Calculated properties

At the harmonic transition-state theory on rev-vdW-DF2 level, the reaction Ru(chd)(CO)3* → Ru(cyclo[CH2CHCHCHCHCH])(CO)3* + H* on Ru(0001) precovered with 7.5 CO per nm² (1.59 nm² cell, chd: 1,3-cyclohexadiene) (remark: this method missed its lab check on clean surfaces' barriers; the barrier may be too high, as the path starts above the reactants' lowest state) shows a log10 kf(200 °C) in s⁻¹ of -0.9, a log10 kf(300 °C) in s⁻¹ of 1.7, a log10 kf(400 °C) in s⁻¹ of 3.6, a log10 of the reverse rate constant in s⁻¹ at 300 °C, per site at unit coverages of 2.3 and a log10(sr) at 300 °C, with sr the reactive sticking coefficient without blocking by the layer of 0.0.
According to harmonic transition-state theory on optB88-vdW//rev-vdW-DF2, CNH(a) → CN(a) + H(a) on CoSi2(110)-Co/Si (remark: the same calculation in rev-vdW-DF2 missed its lab check on barriers) has a log10 kf(200 °C) in s⁻¹ of 4.4, a log10 kf(300 °C) in s⁻¹ of 5.8, a log10 kf(400 °C) in s⁻¹ of 6.8 and a log10 of the reverse rate constant in s⁻¹ at 300 °C, per site at unit coverages of 8.2.
According to harmonic transition-state theory on RPBE//rev-vdW-DF2, breakdown of Ti(NH)I already adsorbed on N/Ti-terminated TiN(100) into TiI* and NH* has a log10 kf(200 °C) in s⁻¹ of -13.4, a log10 kf(300 °C) in s⁻¹ of -8.9, a log10 kf(400 °C) in s⁻¹ of -5.7 and a log10 of the reverse rate constant in s⁻¹ at 300 °C, per site at unit coverages of 10.1.
At the harmonic transition-state theory on rev-vdW-DF2 level, Si3H8(ads) → SiH3SiHSiH3(ads) + H(ads) on C54-TiSi2(131) (Si/Ti termination, a < b < c) (remark: this method missed its lab check on barriers; it probably has a faster way to split) shows a log10 kf(200 °C) in s⁻¹ of 12.1, a log10 kf(300 °C) in s⁻¹ of 12.3, a log10 kf(400 °C) in s⁻¹ of 12.5, a log10 of the reverse rate constant in s⁻¹ at 300 °C, per site at unit coverages of 6.7 and a log10 of the probability of reaction per surface impingement from the gas at 300 °C of 0.0.
According to harmonic transition-state theory on r²SCAN+rVV10//rev-vdW-DF2, the reaction Ni(CH2CHCH)(Cp)* → Ni(Cp)* + CH2CHCH* on Si-terminated NiSi2(111) (remark: the same calculation in rev-vdW-DF2 missed its lab check on barriers; DFT didn't follow the whole path) has a log10 kf(200 °C) in s⁻¹ of 10.6, a log10 kf(300 °C) in s⁻¹ of 11.0, a log10 kf(400 °C) in s⁻¹ of 11.3 and a log10 of the reverse rate constant in s⁻¹ at 300 °C, per site at unit coverages of 5.3.
According to harmonic transition-state theory on r²SCAN+rVV10//rev-vdW-DF2, the ALD surface step CH3OH* + Cl* → CH3O* + HCl* on Rh(111) with 6.0 nm⁻² of preadsorbed Cl (lateral cell area: 1.01 nm²) (remark: the same calculation in rev-vdW-DF2 missed its lab check on clean surfaces' barriers; the slab's lower magnetic state isn't used) has a log₁₀(k1/s⁻¹), forward step, per site with θ = 1 for each adsorbed reactant, T = 200 °C of -5.0, a log₁₀(k1/s⁻¹), forward step, per site with θ = 1 for each adsorbed reactant, T = 300 °C of -1.8, a log₁₀(k1/s⁻¹), forward step, per site with θ = 1 for each adsorbed reactant, T = 400 °C of 0.5 and a log10 of the reverse rate constant in s⁻¹ at 300 °C, per site at unit coverages of 7.5.
At the harmonic transition-state theory on r²SCAN+rVV10//rev-vdW-DF2 level, the reaction CuCl* → Cu* + Cl* on Al-terminated θ-CuAl2(001) precovered with 2.7 Al per nm² (lateral cell area: 1.46 nm²) (remark: the same calculation in rev-vdW-DF2 missed its lab check on clean surfaces' barriers; the surface itself rearranges; an adsorbed state may be short-lived; the saddle has no imaginary mode on a rigid slab) shows a log10 kf(200 °C) in s⁻¹ of 11.6, a log10 kf(300 °C) in s⁻¹ of 11.7 and a log10 kf(400 °C) in s⁻¹ of 11.8.
At the harmonic transition-state theory on optB88-vdW//rev-vdW-DF2 level, *SiF4 → *SiF3 + *F over Mo(321) (remark: the same calculation in rev-vdW-DF2 missed its lab check on barriers; the saddle is mainly another motion than the bond's breaking) shows a log10 kf(200 °C) in s⁻¹ of 10.5, a log10 kf(300 °C) in s⁻¹ of 10.8, a log10 kf(400 °C) in s⁻¹ of 11.0, a log10 of the reverse rate constant in s⁻¹ at 300 °C, per site at unit coverages of -3.5 and a log10 of the probability of reaction per surface impingement from the gas at 300 °C of -1.2.
At the harmonic transition-state theory on r²SCAN+rVV10//rev-vdW-DF2 level, the reaction B2* → 2 B* on Si-terminated MnP-type RhSi(011) (axes b < a < c) (remark: the same calculation in rev-vdW-DF2 missed its lab check on barriers; the saddle has no imaginary mode on a rigid slab) shows a log10 kf(200 °C) in s⁻¹ of -0.5, a log10 kf(300 °C) in s⁻¹ of 1.9, a log10 kf(400 °C) in s⁻¹ of 3.6 and a log10 of the reverse rate constant in s⁻¹ at 300 °C, per site at unit coverages of 8.1.
According to harmonic transition-state theory on optB88-vdW//rev-vdW-DF2, the reaction HCl* → Cl* + H* on Al/Co-terminated CoAl(110) (remark: the same calculation in rev-vdW-DF2 missed its lab check on barriers; the saddle is mainly another motion than the bond's breaking) has a log10 kf(200 °C) in s⁻¹ of 11.5, a log10 kf(300 °C) in s⁻¹ of 11.6, a log10 kf(400 °C) in s⁻¹ of 11.7, a log10 of the reverse rate constant in s⁻¹ at 300 °C, per site at unit coverages of -3.9 and a log10 of the probability of reaction per surface impingement from the gas at 300 °C of -0.3.
At the harmonic transition-state theory on optB88-vdW//rev-vdW-DF2 level, the reaction CHCCHCHC* → CCHCHC* + CH* on Mo/Si-terminated tetragonal MoSi2(110) (remark: the same calculation in rev-vdW-DF2 missed its lab check on barriers) shows a log10 kf(200 °C) in s⁻¹ of -0.3, a log10 kf(300 °C) in s⁻¹ of 2.1, a log10 kf(400 °C) in s⁻¹ of 3.8 and a log10 of the reverse rate constant in s⁻¹ at 300 °C, per site at unit coverages of -3.7.
According to harmonic transition-state theory on optB88-vdW//rev-vdW-DF2, the reaction C2H5* → C2H4* + H* on Al-terminated RuAl(100) (remark: the same calculation in rev-vdW-DF2 missed its lab check on barriers) has a log10 kf(200 °C) in s⁻¹ of 1.3, a log10 kf(300 °C) in s⁻¹ of 3.4, a log10 kf(400 °C) in s⁻¹ of 4.8 and a log10 of the reverse rate constant in s⁻¹ at 300 °C, per site at unit coverages of 6.3.